First-principles data

| Formula | System | Functional | Remark | Result |
|---|---|---|---|---|
| low-cristobalite SiO2(101) carrying 4.9 single (Q³) SiOH groups per 100 Å² | reaction La-O-H* + ZrCl4 → La-O-ZrCl3* + HCl (next cycle's ligand exchange; following O-H* + LaCp3 → O-La(C5H5)2* + CpH and then O-La(C5H5)2* + H2O → O-La(C5H5)(OH)* + CpH and then O-La(C5H5)(OH)* + H2O → O-La(OH)2* + CpH; the grafted La is bonded to two O and two OH of the surface), cell area 1.63 nm² | transition-state theory on HSE06-D3(BJ)//r²SCAN+rVV10 | r2SCAN+rVV10 missed its lab check on barriers; a lower path may exist; the products lie above the transition state; the starting surface has a lower form | lg(k/s⁻¹) for passage over the barrier from the adsorbed state at 100 °C -1.0; lg(k/s⁻¹) for passage over the barrier from the adsorbed state at 200 °C 2.1; lg(k/s⁻¹) for passage over the barrier from the adsorbed state at 300 °C 4.2; lg(k/s⁻¹) for passage over the barrier from the adsorbed state at 400 °C 5.6 |
| otherwise clean Ge(001)-2×1 | reaction GaCH3* → Ga* + CH3* (decomposition of an adsorbed fragment; the group's CH3 moves to a surface Ge atom that is two bonds from its site) bridging the two atoms of one dimer (Ge and Ge), 2.56 nm² cell | transition-state theory on r²SCAN+rVV10 | this method missed its lab check on barriers; the surface rearranged as it relaxed | log10[k(300 °C)/s⁻¹], starting from the first state of the path 4.3; log10[k(400 °C)/s⁻¹], starting from the first state of the path 5.5; log10[k(500 °C)/s⁻¹], starting from the first state of the path 6.4 |